1. W3Rh (Fm-3m): GGA-PBEsol bulk modulus 306 GPa